Calculated properties

1. gamma-eucryptite (LiAlSiO₄): r2SCAN average on-site force constant of Li 66 N/m, average on-site force constant of Al 479 N/m, average on-site force constant of Si 763 N/m, average on-site force constant of O 346 N/m
2. intermetallic MgHfNi₂Bi₂ (space group I4̄2d): r2SCAN (remark: without LO-TO splitting) ω_max(Γ) 234 cm⁻¹